According to DFT (PBEsol), the (010) surface of PdNi3 (C2/m) (7.7 Å film) has a mean distance to the closest neighbouring atom of 2.410 Å, a film thickness measured between the outermost atomic centers of 6.563 Å and a shortest interatomic distance d_min of 2.361 Å.
According to r2SCAN meta-GGA, the (100) facet of orthorhombic Ba₃SiCl₂ (Immm) (film 9.4 angstroms in thickness) has a mean distance to the closest neighbouring atom of 3.102 Å, a film thickness measured between the outermost atomic centers of 7.222 Å and a shortest interatomic distance d_min of 3.047 Å.
According to r2SCAN meta-GGA, the (110) facet of tetragonal CrMo₄V₄ (I4/mmm) (film 12.8 angstroms in thickness) has a mean distance to the closest neighbouring atom of 2.553 Å, a film thickness measured between the outermost atomic centers of 10.60 Å and a shortest interatomic distance d_min of 2.457 Å.
According to r2SCAN meta-GGA, the (110) surface of IrCo4 (I4/m) (7.9 Å film) has a mean distance to the closest neighbouring atom of 2.449 Å, a film thickness measured between the outermost atomic centers of 6.926 Å and a shortest interatomic distance d_min of 2.413 Å.